First-principles data

non-crystalline SiO$_{2}$ carrying 4.1 OH per nm² of surface, Si atom (in C2H8NOSi; bonded to H, O and N, and to O of the surface) of the adsorbed product of the step O-SiH(NMe2)2* + H2O → O-SiH(NMe2)(OH)* + HNMe2 (earlier: SiH(NMe2)3 binds at O-H and loses NMe2 as HNMe2), coverage 0.69 per nm² / r2SCAN ΔSCF on r2SCAN+rVV10 geometries (remark: its lab check passed, but had no case like this; one small patch, and a learned potential made the glass; the surface is metastable, as it has a lower form; the product may have lower forms) / Si 2p3/2 XPS peak position on a binding-energy scale zeroed at the adsorbate-free surface's vacuum level and calibrated with one measured line: 107.52 eV / Si 2p3/2 chemical shift referenced to the substrate's own Si 2p3/2 line: -1.34 eV / Si 2p3/2 initial-state shift vs. the substrate line: -1.44 eV / final-state contribution to the Si 2p3/2 core-level shift relative to the substrate peak: 0.10 eV
bare Si(100), with buckled dimers (p(2×2)), surface Si atom (bonded to 3 Si, and to C of the adsorbate; 0.2 Å below the adsorbate-free surface's top heavy atom) beside reacted AlMeCl2 (split into AlCl2 (on Si) and CH3 (on Si)), coverage 0.85 per nm² / HSE06 ΔSCF on r2SCAN+rVV10 geometries (remark: its lab check passed, but had no case like this; other products may be lower) / Si 2p3/2 XPS peak position on a binding-energy scale zeroed at the adsorbate-free surface's vacuum level and calibrated with one measured line: 104.52 eV / Si 2p3/2 chemical shift referenced to the substrate's own Si 2p3/2 line: 0.23 eV
clean NiSi(010) (Pnma setting, b the shortest axis), surface Si atom (bonded to 4 Ni and Si, and to W of the adsorbate; 0.2 Å above the adsorbate-free surface's top heavy atom) beside reacted WOCl4 (split into Cl3OW (on Ni and Si) and Cl (on Si)), coverage 0.89 per nm² / r2SCAN ΔSCF on r2SCAN+rVV10 geometries (remark: its lab check passed, but had no case like this; the thin slab distorts; the surface is metastable, as it has a lower form; other products may be lower) / Si 2p3/2 core-level binding energy relative to E$_{F}$ (calibrated against one experimental peak): 98.74 eV / Si 2p3/2 chemical shift referenced to the substrate's own Si 2p3/2 line: -0.83 eV / Si 2p3/2 initial-state shift vs. the substrate line: -0.82 eV / final-state contribution to the Si 2p3/2 core-level shift relative to the substrate peak: -0.01 eV
a-Si$_{3}$N$_{4}$ with 4.3 NH$_{2}$/nm² and 4.3 NH/nm², surface Si atom (bonded to 3 N, and to O of the adsorbate; 1.4 Å below the adsorbate-free surface's top heavy atom) beside reacted MeSO3H (split into CH3O3S (on Si) and H (on N)), coverage 0.86 per nm² / r2SCAN ΔSCF on r2SCAN+rVV10 geometries (remark: its lab check passed, but had no case like this; one small patch, and a learned potential made the glass; the surface is metastable, as it has a lower form; other products may be lower) / Si 2p3/2 XPS peak position on a binding-energy scale zeroed at the adsorbate-free surface's vacuum level and calibrated with one measured line: 106.30 eV / Si 2p3/2 chemical shift referenced to the substrate's own Si 2p3/2 line: 1.06 eV / Si 2p3/2 initial-state shift vs. the substrate line: 0.70 eV / final-state contribution to the Si 2p3/2 core-level shift relative to the substrate peak: 0.36 eV